{"formula": "Al7BN8", "sg": "Cm", "case": "Ce on B's site, an ordered alloy, in the growth that favours it most, with chemical potentials relative to the elements of -1.63 eV for Ce and -0.94 eV for B", "xc": "r2SCAN with HSE06 band edges", "remark": "not converged with the cell's size; the host itself is unstable; the chemical potentials are unsure; not checked against measurements", "defect formation energy ΔH_D,q (q = -2, E_F = E_V) [eV]": 9.72}
{"formula": "C-type scandium(III) oxide", "case": "As dopant on an O site, in the growth that favours it most, with chemical potentials relative to the elements of 0 eV for As and -4.31 eV for O", "xc": "r2SCAN with HSE06 band edges", "remark": "an unsure finite-size correction; not checked against measurements", "defect formation energy ΔH_D,q (q = +7, E_F = E_V) [eV]": -8.34}
{"formula": "MgZn3Se4", "sg": "P-43m", "case": "W on Mg's site, an ordered alloy, in the growth that favours it most, with chemical potentials relative to the elements of 0 eV for W and -2.03 eV for Mg", "xc": "r2SCAN with HSE06 band edges", "remark": "an unsure finite-size correction; not checked against measurements", "defect formation energy ΔH_D,q (q = +3, E_F = E_V) [eV]": 0.36}
{"formula": "wurtzite InN", "sg": "P63mc", "case": "Br on N's site, with chemical potentials relative to the elements of -1.53 eV for Br and -0.2 eV for N", "xc": "r2SCAN with HSE06 band edges + a hydrogenic model with r2SCAN's band mass", "remark": "an unsure finite-size correction; not converged with the cell's size; not checked against measurements", "defect formation energy ΔH_D,q (q = +1, E_F = E_V) [eV]": -0.10, "defect formation energy ΔH_D,q (q = 0, E_F = E_V) [eV]": 0.57}
{"formula": "ordered Mg₀.₇₅Cd₀.₂₅Te", "sg": "P4̄3m, No. 215", "case": "Al interstitial defect, an ordered alloy, in the growth that favours it most, with chemical potentials relative to the elements of 0 eV for Al", "xc": "r2SCAN+rVV10 with HSE06 band edges", "remark": "a lower state may be missing; not checked against measurements", "defect formation energy ΔH_D,q (q = +2, E_F = E_V) [eV]": -0.38, "defect formation energy ΔH_D,q (q = +1, E_F = E_V) [eV]": 0.65, "defect formation energy ΔH_D,q (q = -1, E_F = E_V) [eV]": 5.58, "defect formation energy ΔH_D,q (q = -2, E_F = E_V) [eV]": 8.69, "formation energy with the Fermi level at midgap [eV]": 2.02}
{"formula": "InAl3P4", "sg": "P-43m", "case": "Pt on In's site, an ordered alloy, in the growth that favours it most, with chemical potentials relative to the elements of -1.34 eV for Pt and -0.24 eV for In", "xc": "r2SCAN with HSE06 band edges", "remark": "the defect may not keep this charge in a larger cell; not checked against measurements", "defect formation energy ΔH_D,q (q = +3, E_F = E_V) [eV]": 2.44}
{"formula": "rhombohedral barium titanium oxide", "sg": "R3m, No. 160", "case": "Pd dopant on a Ti site, with the pure elements as reservoirs", "xc": "DFT-HSE06", "remark": "a lower state may be missing; a hybrid suits this metal reservoir poorly; not checked against measurements", "defect formation energy ΔH_D,q (q = -3, E_F = E_V) [eV]": 16.48}
{"formula": "hexagonal cadmium(II) selenide", "case": "Nb dopant on a Cd site, in the growth that favours it most, with chemical potentials relative to the elements of -0.47 eV for Nb and 0 eV for Cd", "xc": "r2SCAN+rVV10 with HSE06 band edges", "remark": "not checked against measurements", "defect formation energy ΔH_D,q (q = +2, E_F = E_V) [eV]": -0.20, "defect formation energy ΔH_D,q (q = +1, E_F = E_V) [eV]": 0.46, "formation energy with the Fermi level at midgap [eV]": 1.25}
{"formula": "Aurivillius-phase SBT", "sg": "Cmc2₁, No. 36", "case": "Er dopant on a Bi site, with chemical potentials relative to the elements of 0 eV for Er and 0 eV for Bi", "xc": "r2SCAN with HSE06 band edges", "remark": "the guest's 4f shell is frozen; not checked against measurements", "defect formation energy ΔH_D,q (q = +4, E_F = E_V) [eV]": -9.08, "defect formation energy ΔH_D,q (q = +3, E_F = E_V) [eV]": -8.09, "defect formation energy ΔH_D,q (q = +2, E_F = E_V) [eV]": -7.28, "defect formation energy ΔH_D,q (q = 0, E_F = E_V) [eV]": -5.76, "formation energy with the Fermi level at midgap [eV]": -5.76}
{"formula": "rhombohedral bismuth(III) telluride", "sg": "R3̄m, No. 166", "case": "Pb dopant on a Bi site, in the growth that favours it most, with chemical potentials relative to the elements of -0.97 eV for Pb and -0.67 eV for Bi", "xc": "r2SCAN+rVV10 with HSE06 band edges + a hydrogenic model with r2SCAN's band mass", "remark": "not checked against measurements", "defect formation energy ΔH_D,q (q = 0, E_F = E_V) [eV]": 0.53}
{"formula": "ordered In₀.₂₅Al₀.₇₅As", "sg": "P4̄3m, No. 215", "case": "Ir dopant on an In site, an ordered alloy, in the growth that favours it most, with chemical potentials relative to the elements of -1.11 eV for Ir and -0.49 eV for In", "xc": "r2SCAN with HSE06 band edges", "remark": "an unsure finite-size correction; not checked against measurements", "defect formation energy ΔH_D,q (q = -4, E_F = E_V) [eV]": 11.56}
{"formula": "Ga7AlAs8", "sg": "F-43m", "case": "Er on Ga's site, an ordered alloy, on the 24g site with 4 As neighbours at a mean 2.46 Å, in the growth that favours it most, with chemical potentials relative to the elements of -2.62 eV for Er and 0 eV for Ga", "xc": "r2SCAN with HSE06 band edges", "remark": "the guest's 4f shell is frozen; not checked against measurements", "defect formation energy ΔH_D,q (q = 0, E_F = E_V) [eV]": 2.18, "formation energy with the Fermi level at midgap [eV]": 2.18}
{"formula": "zinc-blende cadmium(II) telluride", "case": "Sb dopant on a Cd site, in the growth that favours it most, with chemical potentials relative to the elements of 0 eV for Sb and -0.81 eV for Cd", "xc": "r2SCAN+rVV10 with HSE06 band edges + a polaron self-interaction correction", "remark": "not checked against measurements", "defect formation energy ΔH_D,q (q = 0, E_F = E_V) [eV]": 1.55}
{"formula": "ordered GeSe₀.₇₅S₀.₂₅", "sg": "P1̄, No. 2", "case": "Bi dopant on a S site, an ordered alloy, in the growth that favours it most, with chemical potentials relative to the elements of -0.37 eV for Bi and -0.6 eV for S", "xc": "r2SCAN+rVV10 with HSE06 band edges", "remark": "not checked against measurements", "defect formation energy ΔH_D,q (q = +1, E_F = E_V) [eV]": 1.67, "defect formation energy ΔH_D,q (q = 0, E_F = E_V) [eV]": 1.98, "defect formation energy ΔH_D,q (q = -1, E_F = E_V) [eV]": 2.29, "formation energy with the Fermi level at midgap [eV]": 1.56}
{"formula": "ordered Hf₀.₅Zr₀.₅O₂", "sg": "P2₁, No. 4", "case": "Pt interstitial defect, an ordered alloy, with the pure elements as reservoirs", "xc": "DFT-HSE06", "remark": "a lower state may be missing; the guest may have taken a host atom's site; a hybrid suits this metal reservoir poorly; not checked against measurements", "defect formation energy ΔH_D,q (q = -2, E_F = E_V) [eV]": 14.12, "defect formation energy ΔH_D,q (q = -4, E_F = E_V) [eV]": 24.23}
{"formula": "zinc-blende ZnS", "case": "Au dopant on a Zn site, in the growth that favours it most, with chemical potentials relative to the elements of -0.26 eV for Au and -1.97 eV for Zn", "xc": "r2SCAN with HSE06 band edges + a polaron self-interaction correction", "remark": "not checked against measurements", "defect formation energy ΔH_D,q (q = 0, E_F = E_V) [eV]": 1.36}
{"formula": "MgZnSe2", "sg": "P-4m2", "case": "interstitial Si, an ordered alloy, in the growth that favours it most, with chemical potentials relative to the elements of 0 eV for Si", "xc": "r2SCAN+rVV10 with HSE06 band edges", "remark": "a lower state may be missing; the guest may have taken a host atom's site; an unsure finite-size correction; not checked against measurements", "defect formation energy ΔH_D,q (q = +4, E_F = E_V) [eV]": -0.92}
{"formula": "2H-MoSe2", "sg": "P63/mmc", "case": "Ag on Mo's site, with the pure elements as reservoirs", "xc": "DFT-HSE06", "remark": "not converged with the cell's size; a hybrid suits this metal reservoir poorly; not checked against measurements", "defect formation energy ΔH_D,q (q = +1, E_F = E_V) [eV]": 5.78}
{"formula": "diamond cubic Si", "sg": "Fd-3m", "case": "Na on Si's site, in the growth that favours it most, with chemical potentials relative to the elements of -0.14 eV for Na and 0 eV for Si", "xc": "r2SCAN with HSE06 band edges", "remark": "not converged with the cell's size; not checked against measurements", "defect formation energy ΔH_D,q (q = +3, E_F = E_V) [eV]": 3.81}
{"formula": "ZrSiO₄ (zirconium orthosilicate)", "sg": "I4₁/amd, No. 141", "case": "Rh dopant on a Si site, with the pure elements as reservoirs", "xc": "DFT-HSE06", "remark": "an unsure finite-size correction; a hybrid suits this metal reservoir poorly; not checked against measurements", "defect formation energy ΔH_D,q (q = -5, E_F = E_V) [eV]": 33.79}
{"formula": "Dy₂O₃ (dysprosium(III) oxide)", "sg": "Ia3̄, No. 206", "case": "Nb dopant on a Dy site, on the 8a site with 6 O neighbours at a mean 2.28 Å, in the growth that favours it most, with chemical potentials relative to the elements of 0 eV for Nb and -2.79 eV for Dy", "xc": "r2SCAN with HSE06 band edges", "remark": "the guest's 4f shell is frozen; not checked against measurements", "defect formation energy ΔH_D,q (q = +2, E_F = E_V) [eV]": -6.67, "defect formation energy ΔH_D,q (q = +1, E_F = E_V) [eV]": -3.02, "defect formation energy ΔH_D,q (q = 0, E_F = E_V) [eV]": 1.50, "defect formation energy ΔH_D,q (q = -1, E_F = E_V) [eV]": 6.49, "defect formation energy ΔH_D,q (q = -2, E_F = E_V) [eV]": 12.14, "formation energy with the Fermi level at midgap [eV]": -1.22}
{"formula": "Pb2ZrTiO6", "sg": "R3m", "case": "Fe on Pb's site, on the 3a site with 9 O neighbours at a mean 2.77 Å, with the pure elements as reservoirs", "xc": "DFT-HSE06", "remark": "not converged with the cell's size; a lower state may be missing; a hybrid suits this metal reservoir poorly; not checked against measurements", "defect formation energy ΔH_D,q (q = -2, E_F = E_V) [eV]": 6.26}
{"formula": "α-gallia", "case": "P dopant on an O site, in the growth that favours it most, with chemical potentials relative to the elements of -0.71 eV for P and -3.23 eV for O", "xc": "r2SCAN with HSE06 band edges", "remark": "an unsure finite-size correction; not checked against measurements", "defect formation energy ΔH_D,q (q = +6, E_F = E_V) [eV]": -10.09}
{"formula": "PbZrO3", "sg": "Pbam", "case": "Cr on Pb's site, on the 4g site with 4 O neighbours at a mean 2.50 Å, in the growth that favours it most, with chemical potentials relative to the elements of -2.4 eV for Cr and 0 eV for Pb", "xc": "r2SCAN with HSE06 band edges", "remark": "not checked against measurements", "defect formation energy ΔH_D,q (q = +4, E_F = E_V) [eV]": -2.77, "defect formation energy ΔH_D,q (q = +3, E_F = E_V) [eV]": -2.58, "defect formation energy ΔH_D,q (q = +2, E_F = E_V) [eV]": -1.29, "defect formation energy ΔH_D,q (q = +1, E_F = E_V) [eV]": -0.30, "defect formation energy ΔH_D,q (q = 0, E_F = E_V) [eV]": 2.14, "defect formation energy ΔH_D,q (q = -1, E_F = E_V) [eV]": 5.99}